Calculated properties

Compound; Space group; Theory; Remark; Average electron effective mass [m0]
Li3Te4VO12; P1, triclinic; PBE; doubtful; 5.49